Simulation summary

rev-vdW-DF2 on r²SCAN+rVV10 geometries predicts that one Kr atom in amorphous HfO2 (at one cell's lowest site, centred 2.45 Å from the nearest atom of the undisturbed glass, closest contact Kr to O 2.68 Å) (remark: not checked against measurements; a learned potential made the glass) has a solution energy (from the free gas, negative if bound) of 1.41 eV.
rev-vdW-DF2 gives H loss from CHCHCHCHCH* to give CHCHCCHCH* and H* on Si-terminated C49-TiSi2(021) (a axis shortest, b axis longest) (remark: the barrier may be too low, as DFT didn't follow the whole path) a C-H distance in the transition state (breaking bond) of 1.64 Å, a magnitude of the transition state's imaginary frequency (rigid slab) of 419 cm-1, a net Bader charge on the adsorbate in the transition state of -2.91 e and a zero-point correction to the forward barrier of -0.17 eV.
r²SCAN + Landauer transport predicts that the asymmetric 60° grain boundary (0 -1 3)/(3 -2 3) in D023 Al3Zr (remark: this method missed its lab check on pure metals' clean boundaries; a form of nearly equal energy has another resistance) has a specific resistance of 2.32 fΩ m², a mean electron reflection probability (incident from the (0 -1 3) grain) of 47.4 %, a mean electron reflection probability (incident from the (3 -2 3) grain) of 50.9 % and a Landauer conductance per area of 0.2117 ×10¹⁵ S/m².
CCSD(T)//ωB97X-D3(BJ) predicts that dissociative electron attachment to gas-phase TiF(OH) yielding Ti(OH)⁻ + F (remark: not checked against measurements) has a thermochemical threshold energy at 0 K of 5.87 eV.
rev-vdW-DF2 gives the reaction SiCl3OH* → SiCl2OH* + Cl* on Si-terminated hexagonal MoSi2(10-11) (remark: this method missed its lab check) an activation barrier from the adsorbed reactant of 0.94 eV and an energy of the transition state relative to the gas-phase reactant of 0.38 eV.
r²SCAN-D4//ωB97X-D3(BJ) gives the Y(SiH3)2⁻ + SiH3 channel of dissociative attachment to Y(SiH3)3 in the gas phase (remark: not checked against measurements) a thermochemical threshold energy at 0 K of 0.81 eV.
r²SCAN predicts that wurtzite Al0.75Sc0.25N doped with 16.7% Y on the cation sites ((0001) film, in-plane biaxial strain +3%, a single quasi-random Al28Sc12Y8N48 configuration, best (lowest) unconstrained path found for reversing P in 48 f.u.) (remark: not checked against measurements) has a switching barrier of 32.0 meV per formula unit.
rev-vdW-DF2 gives substitutional Sb on one Al site 5.3 Å below the Al-terminated Al3Ta(110) surface a height of Sb above the clean surface's top atoms of -5.28 Å, a displacement of Sb from the lattice site of 0.06 Å, a distance from Sb to the nearest Al of 2.79 Å, a distance from Sb to the nearest Ta of 2.86 Å, a Bader charge of Sb of -1.18 e and a largest displacement of a host atom of 0.17 Å.
r²SCAN predicts that polar o-HfO2 with 18.8% of the cations replaced by Ga and 4.69% of the O sites left vacant as compensation (zero pressure, single Hf26Ga6O61 SQS realization, uniform (no nucleation or domain walls) switching via Pbcm with through-plane O displacement past the cations) (remark: not checked against measurements) has a switching barrier of 186.0 meV per formula unit, an energy of the reversed state relative to the start, with the dopants left in place of 4.3 meV per formula unit and a spontaneous polarization (half the charge switched along c) of 84.8 μC/cm².
r²SCAN-D4//PBE0-D3(BJ) gives the gas-phase reaction SiEt4 → SiEt3 + Et a bond dissociation enthalpy at 298 K of 333.7 kJ/mol.
RPBE gives the Σ19 (532)[-111] symmetric tilt grain boundary in fcc Rh (remark: not checked against measurements) a work of separation of 3.08 J/m².
optB88-vdW//rev-vdW-DF2 predicts that the reaction BF3* → BF2* + F* on Ir(211) (remark: the same calculation in rev-vdW-DF2 missed its lab check) has an activation barrier from the adsorbed reactant of 0.39 eV and an energy of the transition state relative to the gas-phase reactant of 0.08 eV.
r²SCAN predicts that L10 PdZn (space group P4/mmm) (r2SCAN structure) has a product ρλ of resistivity and mean free path (constant mean free path, along a) of 14.6 ×10⁻¹⁶ Ω m², a product ρλ of resistivity and mean free path (constant mean free path, along c) of 7.26 ×10⁻¹⁶ Ω m² and a product ρλ of resistivity and mean free path (constant mean free path, from the conductivity's mean over directions) of 10.9 ×10⁻¹⁶ Ω m².
HSE predicts that Ga on Al's site in α-Al2O3 (space group R-3c) (net spin 1 μB at charge +1 and 0 μB at charge 0) has a mass-weighted displacement ΔQ between the charge states (+1/0) of 1.88 amu^½ Å and a largest displacement of an atom between the charge states (+1/0) of 0.24 Å.
RPBE on rescaled rev-vdW-DF2 geometries gives subsurface interstitial H under the Ni/Si-terminated NiSi(111) surface (axes b < a < c, the most weakly bound atom of an adsorbed layer of 10.4 H atoms/nm² (8 per cell), with the others left on the surface, most stable site 2.15 to 4.3 Å deep) (remark: the same calculation in rev-vdW-DF2 missed its lab check on pure metals; reference state: metastable, as a structure with two adatoms bonded lies lower) an energy relative to H on the surface of 0.91 eV.
ωB97M-V/SMD//B3LYP-D4 gives the aqueous cleavage of the Si-N bond of Si(NH2)2F-NHSiH3 (a cluster model of silicon nitride) by HF with acetic acid (3 further explicit waters, etchant at 1 mol/L, its parts already together, associative path) (remark: this method missed its lab check; in ωB97M-V/SMD it lies below a neighboring minimum, so is no barrier from that side) a Gibbs energy of the first transition state relative to the separated reactants (Si-F forms, 25 °C) of 5.8 kJ/mol, a Gibbs energy of the second transition state relative to the separated reactants (H transfer, 25 °C) of -53.0 kJ/mol and a Gibbs energy of the fourth transition state relative to the separated reactants (H transfer, 25 °C) of -84.8 kJ/mol.
CCSD(T)//ωB97X-D3(BJ) gives gaseous GeEt2 (name: diethylgermanium) (remark: not checked against measurements) a vertical ionization energy of 8.12 eV, an adiabatic ionization energy of 7.69 eV, a vertical electron affinity of 0.54 eV, an adiabatic electron affinity of 0.65 eV and an anion vertical detachment energy of 0.69 eV.
r²SCAN gives BAs (boron arsenide) (space group F-43m, no. 216) ([110] tensile deformation with full transverse and shear relaxation) (remark: on a coarse k-mesh that may miss the band edges) a band gap (at r2SCAN's highest stress) of 0.00 eV.
r²SCAN gives SiO2 (silica) (space group P3121, no. 152) (low-quartz structure, stretched by the same strain along both in-plane axes of (10-10), thickness free to change) a volume change (at 14% biaxial strain) of 18.8 %, a volume change (at 16% biaxial strain) of 20.5 %, a volume change (at 18% biaxial strain) of 22.2 %, a volume change (at 20% biaxial strain) of 23.9 %, a volume change (at 22% biaxial strain) of 25.8 % and a volume change (at 22.5% biaxial strain) of 26.5 %.
r²SCAN+rVV10 predicts that CF2/hydroxylated wz-ZnO(0001) with a bridging OH coverage of 5.6 nm⁻² (0.92 intact molecules per nm²) (remark: the slab has an unscreened polarization field; at best metastable, as a reacted form is lower in r2SCAN+rVV10; a bond of the surface opens) has a net Bader charge on the adsorbate of -0.07 e and a vacuum level shift on adsorption of 0.65 eV.
rev-vdW-DF2 predicts that Ga-substitutional Mg in freestanding ML GaSe has a most stable charge with Fermi level in mid gap of -1 e.
transition-state theory on optB88-vdW//r²SCAN+rVV10 predicts that the reaction PH3 → PH2* + H* on germanium (100) surface, 2×1 dimer reconstruction, with one hydrogen atom on each dimer atom (1.28 nm² surface unit cell, gas-phase pressure of 10 Pa) (remark: r2SCAN+rVV10 missed its lab check on sticking probabilities; the product can fall back, so it assumes a further step that takes 1 s) has a log10 of the net rate per site in s⁻¹, ignoring competing reactions (150 °C) of -10.5, a log10 of the net rate per site in s⁻¹, ignoring competing reactions (250 °C) of -10.2, a log10 of the net rate per site in s⁻¹, ignoring competing reactions (350 °C) of -10.4 and a log10 of the net rate per site in s⁻¹, ignoring competing reactions (450 °C) of -10.5.
r²SCAN gives an Al atom inserted into amorphous Sc2O3 (E_F − E_VBM = E_g/2) (remark: not checked against measurements; a learned potential made the glass) a most stable charge state of 3 e.
HSE06 on r²SCAN geometries predicts that a Zn atom (bonded to 4 O; 3.23 Å from the defect) at interstitial H (charge -1; as a hydroxyl; nearest metals Zn at 2.3 Å, Zn at 2.4 Å, In at 2.7 Å, Zn at 2.7 Å and Zn at 2.8 Å) in amorphous ternary oxide containing indium and zinc in a mole ratio of 1 to 3 (remark: such values missed their lab check; a learned potential made the glass; it may ionize in a larger cell; metals trap two of the electrons, and in HSE06 such forms are almost never as stable as charge +1) has a quadrupole coupling C_Q of ⁶⁷Zn of 18.5 MHz.